DFT results

According to r2SCAN, RbCuAu4(11-20) (P-6m2) has a specific surface energy of 0.7 J/m^2. At the r2SCAN+rVV10 level, Nb4PS9 (P3m1) shows a mean atomic volume of 26 A^3/atom. At the a learned potential, on slabs that it relaxed and DFT didn't level, CsIr2Si2 (I4/mmm) shows a ⟨γ⟩_Wulff (MLIP-relaxed slabs, not DFT-relaxed) of 0.90 J/m^2, a percentage area of the dominant form in the equilibrium habit, from slabs optimised with a machine-learned interatomic potential and not DFT of 52 %, a Wulff shape flatness (MLIP-relaxed slabs, no DFT relaxation) of 2.78, an elongation of the Wulff construction from slabs optimized with a machine learning interatomic potential but not with DFT of 1 and an ECS sphericity from MLFF-relaxed slabs without DFT relaxation of 0.80. According to r2SCANh, NaBiTiO4 (P21/c) has a net magnetic moment μ of 0.0 μ_B/atom. At the r2SCAN level, Mo2MnSi2(221) (P4/mbm) shows a specific surface energy of 2.1 J/m^2. At the r2SCAN level, Cs8LaIr7O24 (R-3m) shows a mean atomic volume of 18 A^3/atom. At the r2SCAN level, AlTe (P-3m1) shows an optical dielectric constant calculated with r2SCAN of 7.08. At the r2SCAN level, RbCaAgSnO4(11-2) (P21/m) shows an IP of 4.0 eV. According to r2SCAN, ordered In0.25Al0.75P (I-42m) has a ΔEf of -0.7 eV/atom. According to r2SCAN+U+rVV10, YAgP2S6 (Cc) has a ΔEf of -0.8 eV/atom. According to r2SCAN, Cd2NbSbO7 (P4122) has a volumetric mass density of 6.59 g/cc, an energy above the convex hull of competing phases of 0 meV/atom and a cohesive energy per atom of 4.75 eV/atom. According to r2SCAN, BaIr2Al9 (P6/mmm) has a charge-current spin polarization Pj (majority spin positive) of 0.00 %, a ħω_p (minimum over directions) of 2.76 eV, a ħω_p (largest principal component) of 4.11 eV, a ρλ of 37.8 10⁻¹⁶ Ω m², a best-axis resistivity scaling figure of merit ρ0 × λ of 26.3 10⁻¹⁶ Ω m² and a product of bulk resistivity and mean free path along the least favourable axis of 48.4 10⁻¹⁶ Ω m². At the r2SCAN level, Heusler Ru2TaGa (Fm-3m) shows a mean atomic volume of 15 A^3/atom. According to r2SCAN, LaPtThN3 (P-1) has a volumetric mass density of 10.85 g/cc, an energy above the convex hull of competing phases of 44 meV/atom, a cohesive energy per atom of 6.29 eV/atom and a density of states at the Fermi level of 0.03 per eV per atom. At the r2SCAN level, BaRh8Ga6Bi2 (P4/mmm) shows a K0 of 104 GPa. At the r2SCAN+U+rVV10 level, Ti7F27 (P1) shows a ΔEf of -3.5 eV/atom. According to r2SCAN, Cu7Si6O18 (R3) has a volumetric mass density of 3.16 g/cc, an energy above the convex hull of competing phases of 107 meV/atom, a cohesive energy per atom of 5.38 eV/atom and a density of states at the Fermi level of 0.29 per eV per atom. According to r2SCAN, TiFeB6 (Pmn21) has a mean atomic volume of 8 A^3/atom. According to DD-r2SCANH with spin-orbit coupling, zinc-blende CdTe has an Eg^dir − Eg (DD-r2SCANH) of 0.00 eV. According to the study of a defect in HSE06 (with r2SCAN+rVV10's lattice and size correction), the H interstitial in CaHgF4 (P4/mmm) has an E_f(H_i⁺, EF = E_VBM) from HSE06 referenced to H2(g) of -2.37 eV. At the r2SCAN+rVV10 level, Ba7SrBi4Rh3IrO20 (P1) shows a net magnetic moment μ of 0.0 μ_B/atom. According to r2SCAN+rVV10, Bi2S (P-3m1) has a net magnetic moment μ of 0.0 μ_B/atom. According to r2SCAN, MnAu3Sn4 (P-3m1) has a ΔEf of -0.1 eV/atom. According to r2SCAN, Ni8Cu (Immm) has a mean atomic volume of 11 A^3/atom. According to band alignment in G0W0 (on r2SCAN's bands), InBrCl2(111) (Fddd) has an E_vac − E_VBM at the G0W0 level of 9.73 eV and an electron affinity χ at the G_0W_0 level of 4.51 eV. At the r2SCAN level, Ag3CrGe12Te16 (R3m) (remark: the magnetic order is undecided) shows a net magnetic moment μ of 0.0 μ_B/atom. Experimentally, TiO2 (phase not stated) has a formation enthalpy of -940 kJ/mol, or -3.25 eV/atom (298 K). According to r2SCAN, TiO2 (C2/m) has a ΔEf of -3.3 eV/atom. According to r2SCAN, Be2BPN4 (P21/c) has a ΔEf of -1.1 eV/atom. At the r2SCAN level, CoAlO3 (P63/mmc) (no spin) shows a ΔEf of -2.2 eV/atom. According to r2SCAN+rVV10, Ba4AgI3 (P2/c) has a volumetric mass density of 5.10 g/cc and a cohesive energy per atom of 3.26 eV/atom. At the HSE06 level, Cs12Ag5BiCuV5Te24 (F222) shows a theoretical energy gap including spin-orbit interaction of 0.72 eV. According to G0W0 from r2SCAN, before the exciton, LaTiSbO6 (P312) has a theoretical QP gap Eg (G₀W₀, no e–h interaction) of 5.23 eV.